DFT results

* H3PO4-assisted aqueous reaction of H2O with the ring cluster Si(NH2)2NH(SiH2NH)3 (a model of silicon nitride) that breaks the Si–N bond of Si(NH2)2-NH, 3 extra explicit H2O, [etchant] = 1 M, associative pathway: PBE0-D3(BJ)/SMD//B3LYP-D4 (remark: this method missed its lab check; probably overstates the barrier, as another protonated group would leave first; another path, with a much lower barrier, may be taken instead; ωB97M-V's Si-N barriers are far below those from measured etch rates) ΔG‡ at 25 °C (maximum rise in G from the reactants or any prior minimum) 61.1 kJ/mol, log10(k_Eyring/s⁻¹) per bond at 25 °C with 1 mol/L etchant 2.1